Simulation summary

[GGA-PBE] theta-TaN [P-6m2], (11-20) surface, 8.9 Å film: surface energy = 3.11 J m-2
[LDA] Ge1 N2 O1 Si1(100) [P2_1, monoclinic], 4.8 Å thin film: electron affinity (EA) = 4.54 eV
[r²SCAN] Mo1 S6 Ti1 W1 [P3m1, trigonal], arsenic-on-sulfur substitution (As_S) (site 5 of 6), doped with 16.7% arsenic: average DOS within approximately ±0.4 eV of the Fermi level = 0.472 states/eV per atom
[SevenNet-l3i5 (machine-learned potential)] Ge1 Si3 Ta1 W1 [Amm2, orthorhombic]: bulk elastic modulus = 202 GPa